## rhombohedral gadolinium aluminum oxide GdAlO3 [R-3c], (10-14) surface plane, O-terminated, with GdAlO beneath
r2SCAN results
O surface-atom displacement along the outward normal, referenced to the slab center: -0.17 angstrom

## C4H12CaO10 [P-1], (001) surface, ending in O over H, from the bulk band edges
r²SCAN+rVV10 results
CBM depth below vacuum: 2.17 eV

## rhombohedral strontium titanium oxide SrTiO3 [R-3c], interstitial H atom
r²SCAN with HSE06 band edges results
remark: By its imaginary polar vibration the perfect crystal would distort at 0 K, and these numbers are for the undistorted form
(+1/0) thermodynamic transition level above the valence band edge: 3.40 eV
(+1/0) thermodynamic transition level below the conduction band edge: 0.00 eV

## KBePO4 [Pna21], Al on Be's site
DD-RSH-CAM results
(+1/−1) thermodynamic transition level above the valence band edge: 8.04 eV
(+1/−1) thermodynamic transition level below the conduction band edge: 2.10 eV

## tetragonal zinc manganese aluminum selenide ZnMnAl4Se8 [P-4], (100) surface plane, Se-terminated, with Se (out of 3 Se) and ZnAl2 beneath, from the bulk band edges
HSE06 results
CBM depth below vacuum: 4.06 eV

## rhombohedral barium lanthanum iridium oxide Ba3LaIrO6 [R-3c], (01-12) surface plane, terminated by a half-occupied layer of BaLa, with O beneath, from the bulk band edges
r2SCAN results
remark: The ionisation energy lies outside the usual range, so it may be wrong
ionization potential: 1.13 eV

## zinc-blende GaAs [F-43m], Mg on Ga's site next to Si on As's site
r2SCAN results
lowest energy found relative to the nearest-neighbour configuration for defects 4.7 Å apart in charge state -2: -0.66 eV

## Cu2HgSiS4 [Pmn21], (110) surface, ending in HgS over CuS, from the bulk band edges
HSE06 results
CBM depth below vacuum: 3.99 eV